First-principles data

formula, case, method, remark, "shortest C–Si distance between the molecule and the surface (C in the molecule, Si in the surface) [angstrom]", "vertical position of the precursor's Ru atom relative to the topmost non-hydrogen atom of the unperturbed layer, positive above [angstrom]", adsorbate net charge from Bader analysis [e]
"methylated amorphous SiO2 (a model of SiOCH), with 2.8 Si-CH3 and 1.4 OH per nm²", "bis(ethylcyclopentadienyl)ruthenium adsorbed on a full inhibitor layer of butanoic acid (bound by nPrCOOH + OH* → C4H7O2* + H2O; 0.7 per nm²), 1.45 nm² cell", r²SCAN+rVV10, one patch of a glass that a learned potential made; the slab may have a lower form, 3.53, 1.4, 0.01